PBEsol predicts that CuCN2 (P63/mmc, #194) (remark: doubtful: the cell is unstable against strain in DFT) has an elastic stiffness c11 of 102.9 GPa, an elastic stiffness c12 of 119.2 GPa, an elastic stiffness c13 of 101.5 GPa, an elastic stiffness c33 of 376.4 GPa and an elastic stiffness c44 of 20.24 GPa.
PBEsol gives Ni4PtPd2Cr (P4/mmm, #123) (remark: not the ground state) an elastic stiffness c11 of 304.3 GPa, an elastic stiffness c12 of 185.6 GPa, an elastic stiffness c13 of 174.7 GPa, an elastic stiffness c33 of 271.3 GPa, an elastic stiffness c44 of 131.1 GPa and a Poisson's ratio (Voigt–Reuss–Hill average) of 0.309.
EAM (force field) gives Ni4Co (R-3m, #166) an elastic stiffness c11 of 229.6 GPa, an elastic stiffness c12 of 177.5 GPa, an elastic stiffness c13 of 95.15 GPa, an elastic stiffness c33 of 345.8 GPa and an elastic stiffness c44 of 24.18 GPa.
SevenNet-0 (machine-learned potential) predicts that Pd3AgCu2Au2 (R3m) has an elastic stiffness c11 of 178.9 GPa, an elastic stiffness c12 of 129.4 GPa, an elastic stiffness c13 of 94.66 GPa, an elastic stiffness c33 of 190.8 GPa and an elastic stiffness c44 of 13.59 GPa.
MACE-MPA-0 (machine-learned potential) gives Fe2Sc4O (I4/mmm, #139) an elastic stiffness c11 of 105.2 GPa, an elastic stiffness c12 of 61.43 GPa, an elastic stiffness c13 of 45.98 GPa, an elastic stiffness c33 of 93.60 GPa and an elastic stiffness c44 of -66.85 GPa.
SevenNet-0 (machine-learned potential) predicts that PtRh2In6 (P-3m1, #164) has an elastic stiffness c11 of 91.74 GPa, an elastic stiffness c12 of 74.97 GPa, an elastic stiffness c13 of 55.53 GPa, an elastic stiffness c33 of 72.92 GPa and an elastic stiffness c44 of 9.85 GPa.
PBEsol predicts that Cd4CsN2As (P4/mmm, #123) has an elastic stiffness c11 of 96.22 GPa, an elastic stiffness c12 of 29.12 GPa, an elastic stiffness c13 of 16.58 GPa, an elastic stiffness c33 of 57.99 GPa and an elastic stiffness c44 of -3.35 GPa.
PET-OMat-S (machine-learned potential) gives Ga4ZnCd3Sr2 (P-4m2, #115) an elastic stiffness c11 of 70.70 GPa, an elastic stiffness c12 of 18.26 GPa, an elastic stiffness c13 of 33.00 GPa, an elastic stiffness c33 of 77.93 GPa and an elastic stiffness c44 of -17.46 GPa.
r2SCAN gives TiIr3Ga2 (P4/mmm) (at 5 GPa) (remark: doubtful) an elastic stiffness c11 of 458.1 GPa and an elastic stiffness c12 of 143.0 GPa.
PET-MAD-S 1.6 (machine-learned potential) gives Ag5HF4 (R-3m, #166) an elastic stiffness c11 of 72.14 GPa, an elastic stiffness c12 of 59.33 GPa, an elastic stiffness c13 of 82.23 GPa, an elastic stiffness c33 of 151.4 GPa and an elastic stiffness c44 of 5.28 GPa.
PET-MAD-S 1.6 (machine-learned potential) predicts that In2ZnNb3 (P4/mmm, #123) has an elastic stiffness c11 of 235.6 GPa, an elastic stiffness c12 of 47.58 GPa, an elastic stiffness c13 of 90.78 GPa, an elastic stiffness c33 of 192.0 GPa and an elastic stiffness c44 of 69.53 GPa.
PET-MAD-S 1.6 (machine-learned potential) predicts that TaCsF6 (R-3m, #166) has an elastic stiffness c11 of 21.80 GPa, an elastic stiffness c12 of 8.69 GPa, an elastic stiffness c13 of 9.63 GPa, an elastic stiffness c33 of 18.45 GPa and an elastic stiffness c44 of 5.70 GPa.